Calculations on Ge3 Pt4 Si1 Y2 (P-4m2, #115) with r2SCAN meta-GGA yield an E_f of -0.98 eV atom⁻¹.
With r2SCAN meta-GGA, we obtain for Cu1 Na1 Se2 Te1 Ti1 (P21/m, #11) an E_f of -0.99 eV atom⁻¹.